Computed values

ScTaO$_4$(100) surface [No. 119], slab thickness = 5.9 Å by LDA -> ionisation energy 6.6 eV
SnO [No. 31], sheet, 3 layers thick by PBE+D3(BJ) -> ionisation energy 5.0 eV; vs experiment: SnO (P4/nmm): ionisation energy 4.65 eV (film, p-type, measured in air, photoelectron spectroscopy in air)